First-principles data

bare W(110) surface, reaction Ru(EtCp)2 → C14H17Ru* + H* (by C-H scission; Ru(EtCp)2 = bis(ethylcyclopentadienyl)ruthenium) at a full inhibitor layer of butylphosphonic acid (bound by BuPO3H2 → PC4H10O3* + ½ H2; 5.4 per nm²), less one molecule per cell,, surface cell area 1.48 nm²; r2SCAN+rVV10 (remark: an unconfirmed saddle; the reference layer relaxed to a lower form); q_Bader of the reacting W atom at the transition state 0.32 e; q_Bader of the reacting C atom at the transition state -0.23 e; q_Bader of the reacting H atom at the transition state -0.20 e
amorphous SiO2 with 4.1 OH per nm², reaction O-H* + WF6 → O-WF5* + HF, 1.45 nm² cell; r2SCAN+rVV10 (remark: one patch of a glass that a learned potential made; the slab has a lower form); q_Bader of the reacting W atom at the transition state 3.46 e; q_Bader of the reacting F atom at the transition state -0.70 e
amorphous WO3 slab with a surface OH density of 4.1 per nm², modeling the native oxide on tungsten, reaction HfCpCl3 → Hf(C5H5)Cl2* + Cl* (HfCpCl3 = trichloro(cyclopentadienyl)hafnium), surface cell area 1.46 nm²; r2SCAN+rVV10 (remark: one patch of a glass that a learned potential made); q_Bader of the reacting W atom at the transition state 3.10 e; q_Bader of the reacting O atom at the transition state -1.12 e; q_Bader of the reacting Hf atom at the transition state 2.41 e; q_Bader of the reacting Cl atom at the transition state -0.60 e
bare Cu(111) surface, reaction WCl5 → WCl4* + Cl*, surface cell area 0.88 nm²; r2SCAN+rVV10; q_Bader of the reacting W atom at the transition state 1.61 e; q_Bader of the reacting Cl atom at the transition state -0.56 e